At the GGA-PBEsol level, Ba1 Br1 N3 in P21/m shows a volume per atom of 19.9 Å³ per atom.
According to GGA-PBEsol, LaYCu2 in Fm-3m has a volume per atom of 21.7 Å³ per atom.
At the r²SCAN level, Ba2Sr2ZnHgBi4 in Cm shows a volume per atom of 36.5 Å³ per atom.
At the r²SCAN level, Lu1 Rh1 Sn1 in P-62m shows a volume per atom of 20.0 Å³ per atom.
According to GGA-PBEsol, B2 ErZn in Pm-3m has a volume per atom of 21.5 Å³ per atom.
At the r²SCAN level, CdHgZn6TeSe7 in Cm shows a volume per atom of 25.0 Å³ per atom.
At the r²SCAN level, Mo3 Ni4 Ru6 Ta3 in Fmm2 shows a volume per atom of 14.0 Å³ per atom.
At the r²SCAN level, Ca1 Ni1 Sb2 in P4/nmm shows a volume per atom of 23.4 Å³ per atom.
According to r²SCAN, Co1 Ga4 Rh3 in P4/mmm has a volume per atom of 13.1 Å³ per atom.
According to PET-OMat-S (machine-learned potential), O3 Sc1 V1 in R3c has a volume per atom of 11.3 Å³ per atom.
At the HSE06 level, Br1 Ca3 Cl1 I1 P1 in Pmmm shows a volume per atom of 30.0 Å³ per atom.
According to GGA-PBEsol, Cd2 Mg2 S2 Se1 Te1 in P4/mmm has a volume per atom of 21.6 Å³ per atom.
At the r2SCAN+D3(BJ) level, Pt2 S1 Se5 V1 in Cm shows a volume per atom of 20.8 Å³ per atom.
At the HSE06 level, Nb1 O4 V1 in Pmma shows a volume per atom of 18.0 Å³ per atom.
According to SevenNet-0 (machine-learned potential), Co2 Cu3 in C2/m has a volume per atom of 11.3 Å³ per atom.
At the GGA-PBEsol level, Mg1 Mn2 Se6 Zn3 in P-62m shows a volume per atom of 22.6 Å³ per atom.